According to optB88-vdW//rev-vdW-DF2, the reaction HCHO* → CH2* + O* on Mo(110) precovered with 1.7 PhEt per nm² (1.75 nm² cell, PhEt: ethylbenzene) (remark: the same calculation in rev-vdW-DF2 missed its lab check on clean surfaces' barriers; the search may have missed a lower arrangement of the layer) has an activation barrier from the adsorbed reactant of 0.43 eV and a reverse activation barrier from the separately adsorbed products of 2.05 eV.
At the RPBE//rev-vdW-DF2 level, the reaction HI* → H* + I* on Ru(0001) precovered with 1.9 chd per nm² (1.59 nm² cell, chd: 1,3-cyclohexadiene) (remark: the saddle is mainly another motion than the bond's breaking; the reactant is unbound in this method, so this means little) shows an activation barrier from the adsorbed reactant of 0.00 eV.
According to optB88-vdW//rev-vdW-DF2, SiH3Cl* → SiH2Cl* + H* over Si-terminated tetragonal MoSi2(112) in the presence of 4.0 N(CH3)2 per nm² (1.24 nm² cell) (remark: the same calculation in rev-vdW-DF2 missed its lab check on clean surfaces' barriers) has an activation barrier from the adsorbed reactant of 0.78 eV, a reverse activation barrier from the separately adsorbed products of 1.27 eV and an energy of the transition state relative to the gas-phase reactant of 0.36 eV.
At the optB88-vdW//rev-vdW-DF2 level, the reaction Ir(EtCp)(chd)* → Ir(cyclo[CH2CHCHCHCHCH])(EtCp)* + H* on Ir(100) (chd: 1,3-cyclohexadiene) (remark: the same calculation in rev-vdW-DF2 missed its lab check; an adsorbed state has a lower form, perhaps behind a barrier) shows an activation barrier from the adsorbed reactant of 0.73 eV.
According to r2SCAN+rVV10//rev-vdW-DF2, the reaction H2* → 2 H* on Si-terminated NiSi2(111) precovered with 7.8 H per nm² (1.15 nm² cell) (remark: the same calculation in rev-vdW-DF2 missed its lab check on clean surfaces' barriers; DFT didn't follow the whole path) has an activation barrier from the adsorbed reactant of 0.97 eV, a reverse activation barrier from the separately adsorbed products of 0.90 eV, an energy of the transition state relative to the gas-phase reactant of 0.94 eV and an energy of the transition state less that on the clean surface, both relative to the gas of 0.19 eV.
At the rev-vdW-DF2 level, the reaction Ni(dmap)2* → Ni(dmap)* + dmap* on Ni/Si-terminated NiSi(111) precovered with 5.2 Cl per nm² (1.54 nm² cell, dmap: 1-dimethylamino-2-propoxide) (remark: this method missed its lab check on clean surfaces' barriers; the layer rearranges into a higher form than its reference, and a lower one may exist; the search may have missed a lower arrangement of the layer; a lower path may have been missed) shows an activation barrier from the adsorbed reactant of 0.37 eV and an energy of the transition state relative to the gas-phase reactant of -2.33 eV.
At the rev-vdW-DF2 level, the reaction Rh(hfac)(CO)2* → Rh(hfac)(CO)* + CO* on Rh(211) precovered with 1.1 hfac per nm² (1.78 nm² cell, hfac: hexafluoroacetylacetonate) (remark: this method missed its lab check on clean surfaces' barriers) shows an activation barrier from the adsorbed reactant of 0.12 eV and an energy of the transition state relative to the gas-phase reactant of -3.23 eV.
At the optB88-vdW//rev-vdW-DF2 level, the reaction Hf(NH3)Cp2Cl* → Hf(NH2)Cp2Cl* + H* on Hf/N-terminated HfN(100) (remark: the same calculation in rev-vdW-DF2 missed its lab check) shows an activation barrier from the adsorbed reactant of 0.84 eV.